Computed values

PSU in P4/nmm / r²SCAN+rVV10 / energy of formation -1.5 eV per atom
GaIrZn in Fdd2 / GGA-PBEsol / energy of formation -0.4 eV per atom
As2O3 in I-43d / HSE06+D3 / energy of formation -1.1 eV per atom [experimental value: As4O6 (monoclinic, P21/c): formation enthalpy -313 kcal/mol (298 K)]
AgO3Ta in Cmcm / DD-r²SCANH with spin-orbit coupling / excess of the least direct gap over the band gap by DD-r2SCANH 0.21 eV
I4SnSr4 in C2/m / r²SCAN / energy of formation -1.6 eV per atom
ClH5O2 in C2/m, spin polarization neglected / optB86b-vdW / energy of formation -1.0 eV per atom
Cl3CsILi3 in P-62c / GGA-PBE / energy of formation -1.7 eV per atom
AgHS in Fdd2 / HSE / calculated band gap 3.0 eV
NbSiTa2 in Pnma / GGA-PBE / energy of formation -0.4 eV per atom
O3-CrLiO2 / GGA-PBE / shear modulus 72 GPa / Young's modulus 180 GPa
LuIrIn5 in P4/mmm / r²SCAN / net moment 0.0 μB per atom
B2Co2O5 in C2, double counting: following, kelvin: 600 / PBEsol+DMFT at 600 K / magnetic ions' share of the states at the poorer edge of the gap by DMFT, taken as 0 if there is no gap or a wide band sets it 70 % / mean lasting moment of the Co atoms by DMFT 2.9 μB